Computed values

rev-vdW-DF2 gives monoclinic Ti$_3$Mo$_2$WB$_6$ (#5) a density of states within about 0.4 eV of the Fermi level of 0.238 states/eV per atom.

vdW-DF3-opt1 gives trigonal InGa$_3$Te$_2$S$_2$ (#156) (at 1.5 GPa) (remark: without LO-TO splitting) a highest zone-center phonon frequency of 301 cm-1.

DFT-PBEsol gives orthorhombic Li$_3$RhO$_4$ (#65) (remark: not the ground state) a bulk modulus of 100 GPa.

vdW-DF2 predicts that monoclinic ZnSiP$_2$ (#8) has a formation energy of -0.36 eV/atom. In the lab, ZnSiP2 (I-42d) shows a formation enthalpy of -123.9 kJ/mol.

DFT-HSE06 predicts that tetragonal HgZn$_4$SSe$_4$ (#119) has a calculated smallest direct gap of 1.637 eV.

AM05 gives orthorhombic HfSnS$_2$Se$_2$ (#44) (remark: doubtful: the gap is so narrow that the bands may be crossed or inverted) a calculated smallest direct gap of 0.031 eV.

B3LYP gives tetragonal AgCuHgSnS$_4$ (#82) a calculated band gap of 1.04 eV.

GFN1-xTB (tight binding) gives orthorhombic SnGe$_4$ (#74) (-1.2% biaxial strain in the (100) plane) an energy relative to the unstrained cell of 2.152 meV/atom and a mean in-plane stress, positive in tension of -1.062 GPa.